DFT results

A surface Zn atom (bonded to 3 O, and to O of the adsorbate; 1.0 Å below the adsorbate-free surface's top heavy atom) beside the adsorbed product of the step O-Mg(C5H5)* + H2O → O-Mg(OH)* + CpH (earlier: MgCp2 binds at O-H and loses Cp as CpH) on amorphous InGaZnO4 with 6.9 OH per nm² (coverage 0.86 per nm²) was studied in r2SCAN+rVV10 (remark: one small patch, and a learned potential made the glass; the surface is metastable, as it has a lower form; the product may have lower forms), where its minimum Zn–O bond length equals 1.92 Å, its longest Zn–O bond length equals 2.00 Å and its bond length between surface Zn and adsorbate O equals 2.02 Å.

Within rev-vdW-DF2, the band of the bend of OH bonded to two Hf (the higher in wavenumber of 2 such; one mode per cell) at the reacting site after the step Hf-O-H* + HfCl4 → Hf-O-HfCl3* + HCl (earlier: HfCl4 binds at O-H and loses Cl as HCl, then H2O replaces the grafted group's Cl with OH, releasing HCl (three times)) on α-cristobalite SiO₂(101) slab bearing 4.9 single silanols (≡Si-OH) per square nanometer of surface (A_cell = 1.6 nm²) (remark: not checked against measurements; the product may have lower forms) is found to have an integrated IR absorption intensity per cell, polarised along the surface normal of 47 km/mol.

Within ωB97M-V//PBE0-D3(BJ), gaseous RhCp(C4H6) (C4H6: butadiene) is found to have a ground-state spin multiplicity of 1.

An O atom (in C2H7HfO3; bonded to H and Hf) of the adsorbed product of the step O-Hf(OMe)3* + H2O → O-Hf(OH)(OMe)2* + MeOH (earlier: Hf(OMe)4 monomer binds at O-H and loses OMe as MeOH) on hydroxylated monoclinic HfO₂(1̄11) surface (2.3 terminal OH/nm², 2.3 bridging OH/nm²) (adsorption density 0.76 nm⁻²) was studied in HSE06 ΔSCF on r2SCAN+rVV10 geometries (remark: not checked against measurements; the product may have lower forms), where its O 1s CLS relative to O coordinated to 2 H in an isolated H₂O molecule equals -2.90 eV.